## SnS-type SnSiSeTe monolayer with an upper Si–Te sublayer and a lower Sn–Se sublayer, uniform polarization reversal at fixed lattice
PBEsol results
remark: not checked against measurements
FE switching barrier height: 8.97 meV per 4-atom cell

## bond-breaking step N₂O* → N₂* + oxygen adatom on molybdenum (110) with a preadsorbed CH₂CHCHCH₂ density of 1.8 nm⁻², surface cell area 1.12 nm²
rev-vdW-DF2 results
remark: this method missed its lab check on clean surfaces' barriers; the layer rearranges into a higher form than its reference, and a lower one may exist; an adsorbed state may be short-lived; it may split as it lands; the layer has a lower arrangement that the search missed; no saddle, as the path falls straight to the products; the top lies below the separated reactants or products
peak energy of the proposed reaction pathway with respect to the adsorbed reactant: -0.07 eV

## orthorhombic Sb2Se3 [Pnma], Sr on Sb's site, on the 4c site with 6 Se neighbours at a mean 2.95 Å
DD-RSH-CAM results
remark: this method missed its lab check
most positive stable charge: 1 e
lowest value of q among the stable charge states: -1 e

## fluorinated α-Al2O3(0001), with 15.3 bridging F per nm², after adsorbing 5.8 HF per nm², removal of one surface atom as H2O(g), 1.37 nm² cell
HSE06//r2SCAN+rVV10 results
remark: not checked against measurements; a rebuilt layer, which a real surface needn't reach; an upper bound
lowest removal energy found among the sites, with any ligands supplied by the surface: 1.54 eV

## the reaction Si3H8* → SiH3SiHSiH3* + H* on Ni/Si-terminated NiSi(111) precovered with 1.3 iPr-amd per nm², 1.54 nm² cell, iPr-amd: N,N'-diisopropylacetamidinate
harmonic transition-state theory on rev-vdW-DF2 results
remark: this method missed its lab check on clean surfaces' barriers; an adsorbed state may be short-lived; only a state on top of the layer, and a chemisorbed one may have been missed; it may split as it lands; a lower path, on which other bonds change too, may exist
decadic logarithm of the forward rate coefficient in s⁻¹ at 200 °C: 7.1
decadic logarithm of the forward rate coefficient in s⁻¹ at 300 °C: 7.9
decadic logarithm of the forward rate coefficient in s⁻¹ at 400 °C: 8.4

## aqueous-phase [Rh(C₂H₃N₃)(OH)(H₂O)₄]2+, octahedral, singlet, ligand bound by 1 ring N, protonated at ring N; ligand, in any protonation state: 1,2,4-triazole
B3LYP-D4/C-PCM with no outer waters results
bond length r(O-H) at the H bearing the most positive charge: 0.975 Å
ZPVE: 469.5 kJ/mol
co-ordination number of the rhodium centre: 6

## a-InGaZnO (In:Ga:Zn = 10:1:1), In atom (bonded to 5 O; 3.47 Å from the defect) at an O vacancy (charge 0; the missing O was bonded to 2 Ga and 1 Zn; nearest metals Ga at 1.5 Å, Ga at 1.7 Å, Zn at 2.1 Å, Ga at 3.2 Å and In at 3.5 Å)
LAK on r2SCAN geometries results
remark: such values missed their lab check, which had only other elements; a learned potential made the glass; it may ionize in a larger cell
indium-115 quadrupolar coupling C_Q: -243 MHz

## F diffusion along the [12̄10] symmetric tilt boundary with a (101̄1) boundary plane in hcp Ru
PBEsol results
remark: the same calculation in r2SCAN missed its lab check
segregation energy referenced to the solute's lowest-energy site in bulk Ru (negative values favor segregation): -0.73 eV

## hydroxylated rutile SnO₂(110) with terminal OH groups at 4.7 per nm² and bridging OH groups at 4.7 per nm², surface O atom (bonded to H and Sn, and to In of the adsorbate; donating an H bond to O; 0.1 Å above the adsorbate-free surface's top heavy atom) beside the adsorbed product of the step O-H* + InMe3 → O-InMe2* + CH4, adsorbate coverage of 0.78 per nm²
r2SCAN+rVV10 results
remark: the product may have lower forms
d(O–H): 0.97 Å
d(O–Sn): 2.08 Å
d(O–In_ads): 2.25 Å
d(H···O) of the donated H-bond: 2.27 Å

## MgBr₂ (top)/HfSe₂ (bottom) bilayer with antiparallel alignment and AbC BaC stacking, registry given bottom first, anions in caps, strained to a shared lattice constant a
rev-vdW-DF2 results
remark: not checked against measurements; sensitive to the choice of valence shells
stacking energy with respect to AbC AcB: 8.04 meV per unit cell
interlayer separation measured between the facing planes of atoms: 3.249 Å

## monoclinic ZrO2 [P21/c], Ir on Zr's site, net spin 0 μB at charge -1 and 1 μB at charge -2
r2SCAN results
remark: a lower electronic state was found; one charge is never the lowest (negative U); such values missed their lab check
E_rel (q = -1, from the q = -2 geometry): 2.97 eV

## β-ZrF₄(100) with one extra ZrF₄ unit, added Zr atom (originally bonded to 6 F) carrying 4 CH3COO (the surface has 4 F fewer), 1.54 nm² surface cell
r2SCAN+rVV10 results
remark: a state may be metastable
Bader atomic charge of Zr: 2.81 e
total ligand charge by Bader partitioning: -2.56 e
outward displacement of the Zr atom: 0.07 Å
length of the shortest bond between Zr and a surface atom: 2.02 Å
Nb(Zr–surface), remaining: 3

## reaction cyclo[CH₂CH₂CH₂CHCH]* → cyclo[CH₂CH₂CHCHCH]* + H* on Al-terminated Ni₂Al₃(101̄1)
harmonic transition-state theory on optB88-vdW//rev-vdW-DF2 results
remark: the same calculation in rev-vdW-DF2 missed its lab check on barriers
decadic logarithm of the forward rate coefficient in s⁻¹ at 200 °C: 3.9
decadic logarithm of the forward rate coefficient in s⁻¹ at 300 °C: 5.5
decadic logarithm of the forward rate coefficient in s⁻¹ at 400 °C: 6.7
log10 of the reverse reaction rate per site in s⁻¹ at unit coverages and 300 °C: 4.0
log10 of the fraction of gas-phase collisions with the surface that lead to reaction at 300 °C: 0.0

## gas-phase formation of TiBrCl₃ and HBr from TiBr₂Cl₂ and HCl by protonolysis
transition-state theory with Eckart tunneling on r2SCAN-D4//ωB97X-D3(BJ) results
remark: the same calculation in ωB97M-V missed its lab check on rates
log10 k_HPL at 100 °C (k in cm³/molecule/s): -19.0
log10 k_HPL at 200 °C (k in cm³/molecule/s): -17.7
log10 k_HPL at 300 °C (k in cm³/molecule/s): -16.8
log10 k_HPL at 400 °C (k in cm³/molecule/s): -16.1

## atomic F on the Si-terminated C49-TiSi2(021) surface, axes a < c < b, the most weakly bound atom of an adsorbed layer of 4.9 F atoms/nm² (4 per cell), with the others left on the surface, most stable site
rev-vdW-DF2 results
remark: the real surface would probably be partly covered by its own adatoms
smallest of the three fluorine vibration frequencies in the rigid-lattice approximation: 88 cm-1
wavenumber ν̃ of the second highest of three localised fluorine vibrations in a static lattice: 99 cm-1
F local vibrational mode (LVM) frequency, highest of three, host frozen: 588 cm-1

## the reaction C2H4* → 2 CH2* on Hf/N-terminated HfN(100)
optB88-vdW//rev-vdW-DF2 results
remark: not checked against measurements
energy change of the surface reaction, each species adsorbed on its own: 0.70 eV

## H-Si(111) surface with each top Si atom singly terminated, etch step (*Si)GeF3 → *SiF + GeF2(g) (GeF2 leaving), 1.15 nm² surface cell
HSE06-D3(BJ)//r2SCAN+rVV10 results
remark: its k-points omit Γ, so the gap may be too wide
computed band gap of the thin slab at the transition state, including surface states: 1.81 eV
computed thin-slab band gap including surface states after the reaction step and removal of any gaseous product: 1.84 eV
position of the slab's highest occupied electronic level after the step and loss of any gaseous product (vacuum level set to zero): -5.50 eV

## a-GaZnO (Ga:Zn = 1:1), O atom (neighbours Ga at 1.83 Å (which has 4 O), Ga at 1.86 Å (4 O), Zn at 1.91 Å (4 O)), defect-free, melt-quenched sample 7, broadened by 1 eV, energy scale aligned to the experimental peak of ZnO
r2SCAN with half a core hole results
remark: such values missed their lab check; a learned potential made the glass
rising-edge energy at 0.25 Mb in the O K-edge absorption spectrum: 533.04 eV
center of gravity of the O K-edge absorption from 528 to 548 eV: 539.30 eV
O K-edge XANES peak energy (peak 1 of 2): 536.0 eV
position of the 2nd of 2 oxygen K-edge absorption peaks: 546.0 eV

## rutile GeO₂, Tc-on-Ge substitution, charge +2, spin 1/2, about D2h symmetry
PBEsol on HSE06 geometries results
total germanium spin population: 0.06 electrons
total oxygen spin population: 0.21 electrons
total technetium spin population: 0.73 electrons

## NiCl adsorbed on Ni-terminated δ-Ni2Si(100) (axes b < a < c) precovered with 22.9 Ni per nm², 1.05 nm² cell
RPBE//rev-vdW-DF2 results
remark: the same calculation in rev-vdW-DF2 missed its lab check on clean surfaces
E_f [reference phases: Ni(s), HCl(g), H₂(g)]: -1.09 eV
E_ads − E_ads(clean surface), positive if weaker: -0.06 eV

## hydroxylated monoclinic HfO2(-111), with 2.3 terminal OH and 2.3 bridging OH per nm², reaction CoCp(CO)2 → Co(C5H5)(CO)* + CO (neutral ligand's displacement), 1.31 nm² cell
RPBE//r2SCAN+rVV10 results
remark: not checked against measurements; a spin crossing wasn't calculated; its electronic state is in doubt; the barrier may be largely the molecule's release from another site
barrier height referenced to the adsorbed state: 1.38 eV
ETS relative to separated reactants: 1.85 eV
reverse reaction barrier relative to the adsorbed product state: 0.19 eV

## non-crystalline HfF₄, ligand transfer F* + HCOOH → HCOO* + HF, which hands HCOO to a top Hf atom (originally bonded to 6 F), 1.39 nm² surface cell
transition-state theory on ωB97M-V//r2SCAN+rVV10 results
remark: r2SCAN+rVV10 missed its lab check on barriers; a lower path may exist; one site of one small amorphous model
lg(r/s⁻¹) per free surface site at 350 °C, starting from the gas at a pressure of 1 Torr: -2.3
log10 of the rate coefficient in s⁻¹ for crossing the activation barrier from the adsorbed state, 150 °C: -9.3
log10 of the rate coefficient in s⁻¹ for crossing the activation barrier from the adsorbed state, 250 °C: -5.1
log10 of the rate coefficient in s⁻¹ for crossing the activation barrier from the adsorbed state, 350 °C: -2.2

## SnO₂ (P42/mnm) doped on the Sn site at an atomic ratio V/(V+Sn) of 4.17% (1.1×10²¹ cm⁻³), periodic dopants in the neutral charge state, lattice vectors of the r2SCAN-relaxed undoped host, spin-orbit effects omitted
TASK on r2SCAN geometries results
remark: not checked against measurements
V share of the CB edge: 0.7 %
exchange splitting of the conduction band minimum (minority minus majority spin): 0.008 eV

## loss of one Cl atom from adsorbed RhCl(CO)₂ to the Rh(211) surface, leaving Rh(CO)₂* and Cl*, at a silicon precoverage of 3.7 atoms per nm², surface cell area 1.07 nm²
rev-vdW-DF2 results
remark: this method missed its lab check on clean surfaces' barriers; a bond is so stretched that an adsorbate may be little more than its pieces; a ligand is bound by another atom than usual; an adsorbed state may be short-lived; it may split as it lands; no saddle, as the path falls straight to the products; the top lies below the separated reactants or products
peak energy of the proposed reaction pathway with respect to the adsorbed reactant: -0.03 eV